Simulation summary

Within PBEsol, triclinic Sn$_{4}$Ge$_{10}$SiC (space group P1) is found to have a theoretical energy band gap of 0.0 eV.

Within r2SCAN, Ca2Pd3AuSi4 (space group P-4m2) is found to have a density of states N(E) averaged over approximately E$_{F}$ ± 0.4 eV of 0.442 states/eV per atom.

Within HSE12+SOC, the tetragonal BaAlSiF (100) surface (space group P4/nmm) (film 12.6 angstroms in thickness) is found to have an ionization potential (IP) of 3.4 eV.

Within HSE06, triclinic Y$_{3}$CuO$_{6}$ (space group P-1) is found to have a theoretical energy band gap of 2.3 eV.